Pb$_5$STe$_4$(010) surface [C2/m], 4.5 Å thin film | r2SCAN+rVV10 | E$_{vac}$ − E$_{VBM}$: 4.70 eV
Au$_2$Zn$_3$Sn$_2$ intermetallic [P6$_3$/mmc], Cd$_\text{Au}$ defect (11-fold site), 1 of 12 replaced | HSE06 | DOS within ~0.4 eV of E$_F$: 0.291 states/eV per atom
barium bismuth fluoride BaBi$_2$F$_{12}$ [P$\bar{1}$], two-dimensional (2D) nanosheet, 2-layer-thick film | rVV10 | calculated min. direct gap: 2.419 eV
AgSn$_2$Bi intermetallic [Cmcm] | PBEsol (remark: without LO-TO splitting) | maximum zone-center phonon frequency (no LO-TO splitting): 125 cm⁻¹
Ti$_4$CoSn intermetallic [P4/mcc], (101) surface plane, 8.0 Å thin film | HSE06 | DOS within ~0.2 eV of E$_F$: 0.540 states/eV per atom
CoPt$_5$ intermetallic, film, in (110) orientation,, around 8 Å thick, {100} surface in the parent cubic setting, substitutional Fe on the outermost Co sites | LDA | E$_{vac}$ − E$_F$: 5.56 eV
Pt$_3$SnSeS$_7$ [P1], N$_\text{S}$ defect (site 2 of 7), 1 of 28 replaced | HSE06+D3(BJ) | calculated largest energy gap near the Fermi level: 1.412 eV | calculated electronic gap between occupied and empty levels: 1.412 eV | cell spin magnetic moment: 1 Bohr magnetons | largest local magnetic moment (spin contribution): 0.748 Bohr magnetons
pyrite-type zinc dioxide, Cd$_\text{Zn}$ defect, 1 of 16 replaced | HSE06 | substitution energy E$_{sub}$: 1.08 eV
MgY2Al [P4/mmm] | HSE06 | DOS within ~0.4 eV of E$_F$: 0.556 states/eV per atom
VNbCSn [P$\bar{3}$m1], neutral H$_\text{i}$ defect, periodic cell with 32 atoms | PBEsol | DOS within ~0.4 eV of E$_F$: 0.613 states/eV per atom
AISe [R$\bar{3}$m] | PBEsol | DOS within ~0.4 eV of E$_F$: 0.350 states/eV per atom
magnesium scandium platinum silicide MgScPt$_4$Si$_2$ [Amm2], Pd$_\text{Pt}$ defect (site 2 of 2), 1 of 12 replaced | PBEsol | substitution energy E$_{sub}$: 0.21 eV
SrAu$_2$SiSe$_4$(100) surface [I222], 9.8 Å thin film | SCAN+rVV10 (remark: doubtful: it includes the strain energy of another functional's geometry) | surface energy: 0.58 J/m2
barium gold germanide BaAuGe, film, in (11$\bar{2}$0) orientation,, approximately 9 Å thick, indexed in the ordered unit cell, with Ca on the outermost Ba sites | HSE06 | calculated band-gap energy: 0.00 eV
α-quartz GeO2 [P3121], (10-11) surface, 13.8 Å film | EV93 | EA: 6.13 eV
PdAu$_2$In$_3$Sn intermetallic [P$\bar{1}$] | PET-OMAD-S (machine-learned potential) | G$_{VRH}$: 17.94 GPa | E$_{Hill}$: 49.36 GPa | highest zone-center phonon frequency of the computed cell: 177.0 cm⁻¹ | VRH Poisson's ratio: 0.376 | aggregate compressional wave velocity V$_P$: 2.921 km s⁻¹ | transverse elastic wave velocity in the polycrystal: 1.302 km s⁻¹